ordered Hf0.5Zr0.5B2 in P6/mmm, on the lattice of HfTaB4 by HSE06 => density of states within about 0.2 eV of the Fermi level 0.074 states/eV per atom